DFT results

* amorphous HfO2 with 6.7 OH per nm², reaction HfCl4 → HfCl3* + Cl* at a full inhibitor layer of imidazole (bound by imidazole + OH* → C3H3N2* + H2O; 3.3 per nm²), 1.19 nm² cell, gas at 10 Pa: transition-state theory on HSE06-D3(BJ)//r2SCAN+rVV10 (remark: not checked against measurements; from a constrained structure, not a true saddle; one patch of a glass that a learned potential made; the product can fall back, so it assumes a further step that takes 1 s; with estimated vibrations) log10 of the net rate per site in s⁻¹, ignoring competing reactions (150 °C) -4.8, log10 of the net rate per site in s⁻¹, ignoring competing reactions (250 °C) -3.6, log10 of the net rate per site in s⁻¹, ignoring competing reactions (350 °C) -2.9
* clean copper (111) surface, reaction Ru(dmpd)2 → Ru(dmpd)* + dmpd* (Ru(dmpd)2 = bis(2,4-dimethylpentadienyl)ruthenium) at a full inhibitor layer of butanethiol (bound by BuSH → C4H9S* + ½ H2; 6.1 per nm²), in-plane cell area 1.48 nm², pressure of the gas 10 Pa: transition-state theory on optB88-vdW//r2SCAN+rVV10 (remark: not checked against measurements; a surface atom is drawn up, over an unknown barrier; from a constrained structure, not a true saddle; the final products' energy is unknown; with estimated vibrations) log10 of the net rate per site in s⁻¹, ignoring competing reactions (150 °C) -40.6, log10 of the net rate per site in s⁻¹, ignoring competing reactions (250 °C) -33.0, log10 of the net rate per site in s⁻¹, ignoring competing reactions (350 °C) -27.8
* clean tungsten (110) surface, reaction [C6H6N]* + HfCpCl3 → Cl* + [C6H6N]Hf(C5H5)Cl2* (HfCpCl3 = trichloro(cyclopentadienyl)hafnium) at a full inhibitor layer of aniline (bound by aniline → C6H6N* + ½ H2; 2.7 per nm²), in-plane cell area 1.48 nm², pressure of the gas 10 Pa: transition-state theory on r2SCAN+rVV10 (remark: not checked against measurements; an unconfirmed saddle; the product can fall back, so it assumes a further step that takes 1 s; with estimated vibrations) log10 of the net rate per site in s⁻¹, ignoring competing reactions (150 °C) -4.2, log10 of the net rate per site in s⁻¹, ignoring competing reactions (250 °C) -6.3, log10 of the net rate per site in s⁻¹, ignoring competing reactions (350 °C) -7.6
* clean TiN(100), reaction MoCl5 → MoCl4* + Cl* at a full inhibitor layer of benzenethiol (bound by PhSH → C6H5S* + ½ H2; 2.8 per nm²), in-plane cell area 1.78 nm², pressure of the gas 10 Pa: transition-state theory on optB88-vdW//r2SCAN+rVV10 (remark: not checked against measurements; a lower path may exist; from a constrained structure, not a true saddle; the inhibitors move aside, over an unknown barrier; the rate leaves out the wait in a deeper state, so may be far too fast; the top may be a constrained point on the way into the layer; with estimated vibrations) log10 of the net rate per site in s⁻¹, ignoring competing reactions (250 °C) -5.5, log10 of the net rate per site in s⁻¹, ignoring competing reactions (400 °C) -1.1, log10 of the net rate per site in s⁻¹, ignoring competing reactions (550 °C) 0.3